Relaxed structures from a DFT study of a free-standing (111) film of 6 cation layers cut from monoclinic (P21/c) ZrO2; bare, doped with 1 Si for Zr per 49 Å² cell

They can include metastable forms, forms that only their symmetry keeps from distorting, and reference structures, such as a clean host or a free molecule. Many lattices were held, and may come from another functional. Learned potentials proposed many of the starting structures, and made any amorphous part.

A film (48 O, 1 Si and 23 Zr atoms), relaxed in r2SCAN+rVV10:
72
Lattice="7.3283 0 0 -3.1496 6.743 0 0 0 30.1" pbc="T T F"
O -1.178 6.124 7.003
O -0.342 1.243 7.345
O 1.75 5.444 7.273
O 3.467 2.086 7.526
Zr 5.227 0.682 8.013
Zr 1.638 1.083 7.953
Zr -0.155 4.884 8.2
Zr 3.18 4.139 8.278
O 1.267 3.254 8.617
O 5.246 4.138 8.66
O 0.124 6.678 9.13
O 3.1 5.994 9.284
O 5.492 1.651 9.803
O 1.1 0.993 10.005
O 3.264 3.43 10.228
O -0.174 4.431 10.412
Zr 5.286 3.44 10.749
Zr 1.345 2.969 10.855
Zr 6.548 0.246 11.033
Zr -0.502 6.534 11.14
O -2.398 5.546 11.477
O 1.492 6.583 11.667
O -0.481 2.236 11.873
O 2.365 1.539 12.139
O 1.82 3.998 12.579
O 4.688 3.286 12.83
O -0.433 5.644 13.102
O 3.466 6.718 13.269
Zr 1.557 5.737 13.629
Zr -2.349 5.259 13.71
Zr 6.243 2.083 13.946
Zr 2.812 2.558 13.866
O 4.335 1.107 14.314
O 0.893 2.194 14.504
O 3.098 4.53 14.709
O -1.4 3.813 15.001
O -1.878 6.324 15.422
O 0.945 5.607 15.698
O 6.303 1.177 15.924
O 2.877 2.271 16.102
Zr 0.958 1.303 16.502
Zr 4.387 0.817 16.553
Zr -0.93 4.874 16.713
Zr 2.472 4.391 16.753
O 0.568 3.41 17.127
O 4.461 4.528 17.303
O 2.523 0.097 17.61
O 2.198 6.112 17.867
O 4.905 1.846 18.293
O 0.331 1.113 18.547
O 2.557 3.475 18.652
O -0.905 4.556 18.927
Zr 4.512 3.583 19.22
Zr 0.688 3.169 19.428
Zr 5.855 0.415 19.562
Zr -1.244 6.631 19.689
O 4.161 5.697 20.106
O 0.801 6.728 20.227
O -1.122 2.404 20.529
O 1.677 1.66 20.594
O 3.71 3.359 21.058
O 1.024 4.165 21.099
O -1.156 5.746 21.703
O 5.86 0.463 21.983
Si 6.226 2.092 22.206
Zr 4.364 4.875 22.184
Zr 0.888 6.036 22.172
Zr 2.186 2.573 22.366
O 0.33 2.1 22.944
O 5.34 3.247 22.942
O 3.263 0.99 22.97
O 2.543 4.662 23.097

A film (48 O, 1 Si and 23 Zr atoms), relaxed in r2SCAN+rVV10:
72
Lattice="7.3283 0 0 -3.1496 6.743 0 0 0 30.5" pbc="T T F"
O -1.132 6.113 7.024
O 1.8 5.435 7.289
O -0.293 1.239 7.36
O 3.516 2.075 7.542
Zr 5.278 0.672 8.029
Zr 1.686 1.074 7.971
Zr -0.104 4.874 8.219
Zr 3.232 4.131 8.294
O 1.321 3.246 8.636
O 5.3 4.122 8.676
O 0.176 6.667 9.148
O 3.16 5.987 9.295
O 5.541 1.637 9.821
O 1.154 0.985 10.023
O 3.316 3.43 10.246
O -0.121 4.42 10.43
Zr 5.342 3.427 10.761
Zr 1.4 2.96 10.873
Zr 6.6 0.234 11.051
Zr -0.447 6.526 11.16
O -2.343 5.534 11.492
O 1.548 6.563 11.682
O -0.426 2.223 11.891
O 2.433 1.537 12.149
O 1.865 3.983 12.607
O 4.742 3.275 12.844
O -0.381 5.65 13.123
O 3.52 6.7 13.287
Zr -2.295 5.236 13.718
Zr 1.613 5.723 13.654
Zr 2.873 2.551 13.884
Zr 6.303 2.071 13.967
O 4.396 1.099 14.334
O 0.96 2.154 14.515
O 3.159 4.516 14.735
O -1.316 3.807 15.002
O -1.835 6.3 15.443
O 1.003 5.58 15.714
O 6.373 1.172 15.95
O 2.922 2.262 16.122
Zr 1.032 1.279 16.497
Zr 4.442 0.801 16.569
Zr -0.877 4.887 16.732
Zr 2.55 4.373 16.798
O 0.623 3.386 17.151
O 4.532 4.451 17.3
O 2.572 0.101 17.62
O 2.266 6.095 17.866
O 4.915 1.814 18.271
O 0.484 1.149 18.633
O 2.601 3.521 18.788
O -0.831 4.611 18.932
Zr 0.649 3.14 19.333
Zr 4.631 3.553 19.265
Zr 5.91 0.362 19.604
Zr 1.955 0.01 19.789
O 4.308 5.67 19.972
O 3.955 0.05 20.279
O 6.195 2.276 20.381
O 1.749 1.974 20.887
O 0.602 4.167 21.104
O 4.188 3.38 21.258
O -1.207 6.079 21.787
O 2.858 6.708 21.79
Si 1.33 3.052 22.111
Zr 4.252 5.129 22.195
Zr 0.877 6.06 22.229
Zr 5.55 2.281 22.524
O 2.196 4.27 22.869
O 0.225 2.317 23.018
O 4.152 1.012 23.222
O 5.229 4.003 23.476

A film (48 O, 1 Si and 23 Zr atoms), relaxed in r2SCAN+rVV10:
72
Lattice="7.3283 0 0 -3.1496 6.743 0 0 0 30.2" pbc="T T F"
O -1.176 6.112 7.002
O -0.337 1.239 7.338
O 1.755 5.434 7.266
O 3.471 2.074 7.521
Zr 1.642 1.073 7.949
Zr 5.233 0.672 8.006
Zr -0.149 4.873 8.196
Zr 3.186 4.13 8.271
O 1.275 3.245 8.613
O 5.254 4.119 8.653
O 0.132 6.664 9.126
O 3.117 5.987 9.269
O 5.492 1.633 9.8
O 1.109 0.983 10
O 3.269 3.434 10.225
O -0.169 4.416 10.409
Zr 5.294 3.424 10.737
Zr 1.354 2.958 10.851
Zr 6.554 0.227 11.028
Zr -0.492 6.523 11.136
O -2.386 5.533 11.47
O 1.505 6.552 11.66
O -0.472 2.215 11.865
O 2.396 1.537 12.118
O 1.808 3.975 12.591
O 4.699 3.273 12.821
O -0.429 5.661 13.108
O 3.474 6.693 13.268
Zr 1.568 5.72 13.636
Zr -2.336 5.234 13.702
Zr 6.253 2.064 13.936
Zr 2.828 2.537 13.86
O 4.355 1.096 14.309
O 0.918 2.127 14.486
O 3.115 4.5 14.708
O -1.351 3.799 14.976
O -1.909 6.269 15.448
O 0.964 5.593 15.7
O 6.316 1.191 15.927
O 2.885 2.238 16.105
Zr 0.977 1.273 16.473
Zr 4.413 0.801 16.568
Zr -0.93 4.835 16.727
Zr 2.51 4.368 16.756
O 0.605 3.383 17.106
O 4.496 4.398 17.311
O 2.523 0.069 17.604
O 2.269 6.092 17.831
O 4.889 1.81 18.32
O 0.35 1.169 18.56
O 2.539 3.526 18.716
O -0.848 4.495 18.932
Zr 0.667 3.127 19.34
Zr 4.522 3.545 19.318
Zr 5.916 0.362 19.559
Zr -1.152 6.703 19.7
O 4.425 5.635 19.932
O 0.832 6.678 20.171
O 1.711 1.76 20.593
O 5.963 2.345 20.665
O 3.609 3.555 21.18
O 0.847 4.149 21.152
O 2.924 6.588 21.554
O -1.104 6.143 21.858
Zr 4.33 5.173 22.129
Zr 1.022 6.105 22.164
Zr 1.836 2.887 22.303
Si 5.822 2.297 22.405
O 4.51 1.329 22.809
O 0.051 2.029 22.902
O 5.449 3.758 23.022
O 2.307 4.707 23.198

A film (48 O, 1 Si and 23 Zr atoms), relaxed in r2SCAN+rVV10:
72
Lattice="7.3283 0 0 -3.1496 6.743 0 0 0 30.5" pbc="T T F"
O -1.162 6.121 6.985
O 1.772 5.446 7.25
O -0.32 1.255 7.32
O 3.488 2.085 7.504
Zr 1.658 1.082 7.931
Zr 5.251 0.685 7.989
Zr -0.13 4.884 8.179
Zr 3.205 4.143 8.254
O 1.295 3.257 8.596
O 5.274 4.126 8.635
O 0.15 6.674 9.107
O 3.144 6.003 9.247
O 5.505 1.643 9.785
O 1.128 0.995 9.982
O 3.286 3.456 10.21
O -0.151 4.426 10.393
Zr 5.312 3.436 10.72
Zr 1.373 2.967 10.831
Zr 6.573 0.236 11.01
Zr -0.472 6.535 11.119
O -2.365 5.546 11.453
O 1.527 6.551 11.638
O -0.452 2.222 11.846
O 2.429 1.556 12.09
O 1.815 3.979 12.582
O 4.72 3.287 12.805
O -0.413 5.697 13.095
O 3.491 6.698 13.255
Zr 1.588 5.725 13.618
Zr -2.313 5.243 13.686
Zr 2.843 2.543 13.844
Zr 6.275 2.073 13.916
O 4.377 1.108 14.289
O 0.942 2.113 14.463
O 3.138 4.498 14.7
O -1.287 3.821 14.934
O -1.907 6.263 15.45
O 0.987 5.596 15.674
O 6.33 1.234 15.922
O 2.893 2.232 16.093
Zr 4.429 0.807 16.539
Zr 0.993 1.276 16.465
Zr -0.882 4.833 16.7
Zr 2.548 4.359 16.753
O 0.662 3.403 17.109
O 4.554 4.313 17.253
O 2.545 0.046 17.596
O 2.297 6.106 17.78
O 4.84 1.763 18.318
O 0.406 1.216 18.538
O 2.598 3.553 18.769
O -0.805 4.488 18.942
Zr 4.613 3.568 19.272
Zr 0.73 3.099 19.371
Zr 5.898 0.309 19.54
O 4.335 5.723 19.655
Zr -1.178 6.678 19.668
O 0.897 6.568 20.287
O 6.03 2.242 20.525
O 1.77 1.699 20.674
O 0.91 4.053 21.192
O 4.029 3.748 21.298
O -1.378 5.833 21.71
O 3.139 6.185 21.957
Si 4.463 5.177 22.118
Zr 0.995 5.859 22.28
Zr 5.445 2.498 22.543
Zr 1.733 2.729 22.519
O 3.942 1.209 22.875
O 0.005 2.107 23.137
O 4.912 4.268 23.432
O 1.658 4.475 23.515

A film (48 O, 1 Si and 23 Zr atoms), relaxed in r2SCAN+rVV10:
72
Lattice="7.3283 0 0 -3.1496 6.743 0 0 0 30.2" pbc="T T F"
O -1.247 6.111 7.022
O 1.688 5.435 7.284
O -0.404 1.246 7.355
O 3.403 2.074 7.54
Zr 5.168 0.672 8.023
Zr 1.574 1.073 7.967
Zr -0.216 4.872 8.215
Zr 3.12 4.132 8.29
O 1.21 3.246 8.632
O 5.189 4.113 8.67
O 0.067 6.662 9.143
O 3.062 5.993 9.28
O 5.419 1.629 9.821
O 1.044 0.984 10.019
O 3.201 3.447 10.246
O -0.236 4.414 10.429
Zr 5.228 3.422 10.753
Zr 1.289 2.956 10.87
Zr 6.489 0.225 11.045
Zr -0.557 6.524 11.154
O -2.45 5.533 11.488
O 1.444 6.534 11.672
O -0.536 2.208 11.882
O 2.35 1.544 12.126
O 1.725 3.964 12.621
O 4.635 3.27 12.839
O -0.497 5.69 13.133
O 3.405 6.686 13.289
Zr -2.4 5.227 13.714
Zr 1.504 5.715 13.651
Zr 2.763 2.526 13.886
Zr 6.191 2.059 13.955
O 4.298 1.092 14.333
O 0.863 2.088 14.5
O 3.052 4.486 14.726
O -1.367 3.812 14.961
O -2.009 6.244 15.48
O 0.909 5.592 15.721
O 6.244 1.247 15.971
O 2.82 2.221 16.142
Zr 0.92 1.251 16.497
Zr 4.361 0.785 16.603
Zr -0.974 4.821 16.731
Zr 2.45 4.374 16.782
O 0.567 3.374 17.136
O 4.458 4.32 17.29
O 2.465 0.027 17.61
O 2.269 6.113 17.826
O 4.741 1.736 18.432
O 0.299 1.16 18.579
O 2.484 3.612 18.77
O -0.914 4.456 18.944
Zr 4.496 3.535 19.281
Zr 0.65 3.071 19.362
Zr 5.821 0.326 19.662
Zr -1.239 6.628 19.724
O 4.243 5.634 19.934
O 0.786 6.442 20.204
O 1.79 1.723 20.559
O 6.152 2.303 20.615
O 3.687 3.428 21.154
O 0.531 3.92 21.397
O -1.265 5.971 21.706
O 2.765 6.598 21.725
Si -0.633 2.9 22.111
Zr 4.206 5.097 22.135
Zr 0.89 5.957 22.231
Zr 2.293 2.454 22.455
O 5.592 3.698 22.938
O 3.466 0.953 23.038
O 0.366 1.949 22.954
O 2.442 4.46 23.178

A film (48 O, 1 Si and 23 Zr atoms), relaxed in r2SCAN+rVV10:
72
Lattice="7.3283 0 0 -3.1496 6.743 0 0 0 30.2" pbc="T T F"
O -1.257 6.199 7.009
O -0.409 1.356 7.342
O 1.685 5.531 7.273
O 3.399 2.164 7.531
Zr 5.166 0.77 8.013
Zr 1.568 1.163 7.951
Zr -0.218 4.962 8.199
Zr 3.121 4.23 8.277
O 1.214 3.34 8.621
O 5.193 4.195 8.656
O 3.212 0.006 9.128
O 3.083 6.098 9.251
O 5.4 1.715 9.82
O 1.045 1.077 10.004
O 3.201 3.575 10.239
O -0.236 4.499 10.419
Zr 5.231 3.515 10.744
Zr 1.296 3.043 10.849
Zr 6.494 0.308 11.032
Zr -0.556 6.611 11.138
O -2.435 5.628 11.476
O 1.453 6.579 11.644
O -0.529 2.287 11.864
O 2.413 1.652 12.069
O 1.699 4.031 12.626
O 4.656 3.378 12.836
O -0.505 5.83 13.156
O 6.559 0.014 13.279
Zr 1.513 5.796 13.628
Zr -2.383 5.316 13.739
Zr 6.218 2.15 13.948
Zr 2.786 2.605 13.852
O 4.329 1.174 14.299
O 0.904 2.08 14.434
O 3.057 4.558 14.716
O -1.365 3.887 14.98
O -2.125 6.228 15.59
O 0.914 5.687 15.691
O 6.262 1.384 15.956
O 2.868 2.311 16.086
Zr 4.391 0.876 16.544
Zr 0.962 1.337 16.474
Zr 2.454 4.458 16.733
Zr -0.938 4.871 16.791
O 0.632 3.467 17.018
O 2.545 0.119 17.54
O 4.5 4.257 17.578
O 2.357 6.22 17.728
O 0.371 1.239 18.455
O 4.666 1.868 18.465
O 2.504 3.545 18.672
O -0.675 4.625 18.897
Si 4.106 3.333 18.951
Zr 0.594 3.123 19.422
Zr 5.988 0.372 19.569
Zr -1.062 6.65 19.634
O 4.407 5.873 19.913
O 0.989 6.444 20.164
O 1.994 1.721 20.486
O -0.889 2.12 20.531
O 4.217 3.466 20.579
O 0.92 3.925 21.253
O -1.029 5.997 21.733
O 2.949 6.634 21.819
Zr 4.44 5.038 21.895
Zr 1.044 5.783 22.076
Zr 2.259 2.435 22.349
Zr 6.019 2.002 22.494
O 3.992 1.216 22.773
O 2.671 4.371 22.94
O 5.472 3.771 23.066
O 0.583 1.823 23.191

A film (48 O, 1 Si and 23 Zr atoms), relaxed in r2SCAN+rVV10:
72
Lattice="7.3283 0 0 -3.1496 6.743 0 0 0 30.1" pbc="T T F"
O -1.256 6.186 6.975
O 1.682 5.513 7.236
O -0.411 1.331 7.308
O 3.396 2.149 7.495
Zr 1.565 1.148 7.919
Zr 5.16 0.752 7.975
Zr 3.116 4.212 8.241
Zr -0.22 4.948 8.166
O 1.209 3.324 8.587
O 5.188 4.184 8.621
O 0.063 6.736 9.095
O 3.067 6.075 9.224
O 5.405 1.701 9.777
O 1.042 1.061 9.971
O 3.198 3.543 10.201
O -0.24 4.489 10.385
Zr 5.228 3.497 10.702
Zr 1.291 3.032 10.821
Zr 6.483 0.293 10.998
Zr -0.558 6.6 11.107
O -2.45 5.61 11.442
O 1.444 6.595 11.624
O -0.535 2.274 11.826
O 2.378 1.634 12.056
O 1.708 4.032 12.587
O 4.642 3.348 12.791
O -0.511 5.803 13.103
O 6.548 0.007 13.255
Zr 1.498 5.78 13.617
Zr -2.402 5.294 13.674
Zr 2.762 2.592 13.834
Zr 6.194 2.132 13.897
O 4.308 1.172 14.292
O 0.872 2.121 14.421
O 3.066 4.53 14.691
O -1.337 3.891 14.901
O -2.079 6.248 15.496
O 0.911 5.66 15.653
O 6.246 1.41 15.928
O 2.799 2.26 16.089
Zr 0.928 1.284 16.423
Zr 4.372 0.887 16.546
Zr 2.466 4.438 16.746
Zr -0.966 4.814 16.71
O 0.633 3.496 17.157
O 4.458 4.283 17.319
O -0.593 6.718 17.555
O 2.35 6.247 17.662
O 0.415 1.154 18.419
O 4.721 1.951 18.413
O 2.675 3.662 18.748
O -1.154 4.265 18.921
Si 4.42 3.551 18.955
Zr 0.663 3.081 19.352
Zr 5.876 0.362 19.509
Zr -1.217 6.617 19.598
O 4.251 5.732 19.825
O 0.846 6.342 20.026
O 1.936 1.7 20.428
O -0.816 2.034 20.437
O 4.333 3.373 20.691
O 0.821 3.918 21.18
O -1.165 5.998 21.658
O 2.785 6.644 21.716
Zr 4.304 5.028 21.904
Zr 0.923 5.786 21.999
Zr 5.78 2.109 22.319
Zr 2.067 2.434 22.318
O 3.835 1.221 22.687
O 2.508 4.38 22.901
O 0.359 1.851 23.068
O 5.345 3.832 23.125

A film (48 O, 1 Si and 23 Zr atoms), relaxed in r2SCAN+rVV10:
72
Lattice="7.3283 0 0 -3.1496 6.743 0 0 0 30.4" pbc="T T F"
O -1.202 6.267 6.99
O -0.359 1.406 7.341
O 1.722 5.585 7.278
O 3.425 2.217 7.532
Zr 1.624 1.21 7.95
Zr 5.218 0.821 8.007
Zr -0.198 5.024 8.2
Zr 3.158 4.288 8.269
O 1.226 3.393 8.602
O 5.218 4.237 8.606
O 3.241 0.05 9.146
O 3.168 6.164 9.218
O 5.432 1.745 9.82
O 1.153 1.151 10.042
O 3.199 3.656 10.251
O -0.228 4.556 10.422
Zr 5.254 3.54 10.74
Zr 1.263 3.102 10.774
Zr 6.517 0.299 11.045
Zr -0.52 6.729 11.203
O -2.383 5.685 11.445
O 1.472 6.595 11.635
O -0.425 2.191 11.853
O 2.502 1.883 12.256
O 1.411 4.033 12.642
O 4.887 3.386 12.74
O -0.524 5.976 13.149
O 3.416 6.631 13.315
Si 2.173 2.87 13.565
Zr -2.338 5.22 13.697
Zr 1.466 5.883 13.697
Zr 6.192 2.093 13.958
O 4.433 1.099 14.381
O 1.049 2.093 14.446
O 2.985 4.024 14.494
O -1.152 3.89 14.858
O -2.105 6.138 15.543
O 1.067 5.53 15.694
O 6.363 1.403 15.975
O 2.882 2.108 16.416
Zr 1.048 1.19 16.515
Zr 4.48 0.767 16.573
Zr -0.871 4.737 16.741
Zr 2.585 4.206 16.772
O 0.68 3.343 17.17
O 4.599 4.135 17.26
O -0.557 6.608 17.597
O 2.486 6.054 17.727
O 4.819 1.631 18.409
O 0.483 1.046 18.566
O 2.623 3.594 18.824
O -0.821 4.399 18.976
Zr 4.639 3.427 19.305
Zr 0.761 3.016 19.422
Zr 5.962 0.236 19.559
Zr -1.109 6.536 19.699
O 4.366 5.561 20.015
O 0.927 6.401 20.178
O 6.218 2.197 20.432
O 1.911 1.611 20.593
O 0.98 3.917 21.233
O 4.052 3.302 21.311
O -1.076 5.882 21.784
O 2.896 6.684 21.812
Zr 4.347 5.083 22.239
Zr 1.003 5.802 22.163
Zr 2.11 2.515 22.43
Zr 5.721 2.124 22.479
O 3.882 1.134 22.901
O 0.363 1.896 23.097
O 2.442 4.497 23.165
O 5.407 3.843 23.41

A film (48 O, 1 Si and 23 Zr atoms), relaxed in r2SCAN+rVV10:
72
Lattice="7.3283 0 0 -3.1496 6.743 0 0 0 30.2" pbc="T T F"
O -1.326 6.246 6.988
O 1.639 5.579 7.218
O -0.473 1.448 7.3
O 3.338 2.203 7.501
Zr 1.496 1.218 7.92
Zr 5.11 0.815 7.961
Zr 3.077 4.279 8.218
Zr -0.271 4.997 8.154
O 1.183 3.403 8.603
O 5.156 4.187 8.574
O 3.198 0.018 9.091
O 3.092 6.163 9.16
O 5.29 1.692 9.814
O 1.017 1.14 9.944
O 3.155 3.729 10.208
O -0.304 4.514 10.386
Zr 5.192 3.506 10.66
Zr 1.272 3.127 10.837
Zr 6.443 0.268 10.991
Zr -0.58 6.681 11.091
O -2.423 5.725 11.475
O 1.408 6.527 11.657
O -0.492 2.193 11.797
O 2.453 1.778 11.925
O 4.689 3.352 12.665
O 1.647 4.208 12.728
O -0.376 5.894 13.08
Si 1.36 5.806 13.327
O 3.113 6.484 13.267
Zr -2.397 5.265 13.624
Zr 6.214 2.074 13.836
Zr 2.793 2.593 13.788
O 4.316 1.191 14.147
O 0.92 1.901 14.267
O -1.155 3.872 14.716
O 3.452 4.271 14.715
O 1.23 5.593 15.128
O -2.014 6.19 15.4
O 6.292 1.361 15.833
O 2.83 2.15 15.994
Zr 4.426 0.721 16.293
Zr 0.984 1.225 16.317
Zr -0.897 4.757 16.548
Zr 2.598 4.319 16.569
O 0.681 3.407 16.935
O 4.599 4.245 17.148
O -0.525 6.664 17.385
O 2.338 6.066 17.532
O 4.792 1.669 18.149
O 0.441 1.068 18.366
O 2.617 3.544 18.602
O -0.817 4.439 18.796
Zr 4.625 3.435 19.107
Zr 0.752 3.051 19.214
Zr 5.912 0.289 19.356
Zr -1.147 6.559 19.493
O 4.311 5.591 19.805
O 0.886 6.471 19.989
O 6.174 2.229 20.227
O 1.851 1.627 20.408
O 0.972 3.964 21.012
O 4.012 3.33 21.116
O -1.114 5.898 21.571
O 2.858 6.729 21.609
Zr 4.301 5.122 22.028
Zr 0.965 5.846 21.965
Zr 2.067 2.558 22.229
Zr 5.669 2.166 22.282
O 3.837 1.167 22.708
O 0.315 1.956 22.896
O 2.399 4.543 22.964
O 5.357 3.884 23.212

A film (48 O, 1 Si and 23 Zr atoms), relaxed in r2SCAN+rVV10:
72
Lattice="7.3283 0 0 -3.1496 6.743 0 0 0 30.4" pbc="T T F"
O -1.315 6.237 6.998
O 1.65 5.606 7.234
O -0.426 1.467 7.326
O 3.381 2.198 7.499
Zr 1.547 1.219 7.931
Zr 5.15 0.861 7.995
Zr 3.118 4.301 8.228
Zr -0.227 5.004 8.151
O 1.246 3.406 8.571
O 5.201 4.168 8.614
O 3.172 0.037 9.106
O 3.11 6.174 9.146
O 5.336 1.733 9.844
O 1.052 1.204 9.999
O 3.195 3.706 10.226
O -0.208 4.491 10.371
Zr 5.235 3.62 10.715
Zr 1.332 3.094 10.81
Zr 6.494 0.29 10.979
O -2.386 5.689 11.143
Zr -0.556 6.629 11.104
O 1.467 6.401 11.594
O -0.566 2.299 11.854
O 2.622 1.713 12.007
O 1.645 3.932 12.687
O 4.84 3.794 13.039
O -0.548 5.719 13.122
O 3.408 6.728 13.176
Zr 1.647 5.729 13.599
Zr 6.37 1.942 13.855
Zr 2.847 2.605 13.852
Si -1.698 4.953 13.988
O 4.418 1.189 14.249
O 1.022 1.878 14.437
O 2.961 4.447 14.778
O -0.96 3.785 14.925
O -1.985 5.976 15.286
O 0.938 5.629 15.697
O 6.359 1.177 15.93
O 2.89 2.153 16.118
Zr 1.013 1.132 16.399
Zr 4.45 0.773 16.516
Zr 2.55 4.307 16.77
Zr -0.819 4.751 16.773
O 0.669 3.284 17.126
O 4.581 4.264 17.27
O -0.658 6.7 17.532
O 2.325 6.047 17.795
O 4.814 1.691 18.322
O 0.407 1.039 18.531
O 2.614 3.482 18.78
O -0.806 4.454 18.948
Zr 4.608 3.465 19.273
Zr 0.732 3.005 19.376
Zr 5.908 0.292 19.551
Zr -1.188 6.57 19.672
O 4.292 5.574 19.989
O 0.842 6.523 20.167
O 6.156 2.258 20.405
O 1.79 1.612 20.604
O 0.978 3.98 21.157
O 3.985 3.326 21.286
O -1.145 5.88 21.749
O 2.834 6.735 21.783
Zr 0.927 5.85 22.126
Zr 4.265 5.114 22.212
Zr 2.029 2.573 22.409
Zr 5.626 2.17 22.456
O 3.798 1.168 22.881
O 0.275 1.985 23.072
O 2.363 4.551 23.142
O 5.303 3.878 23.402
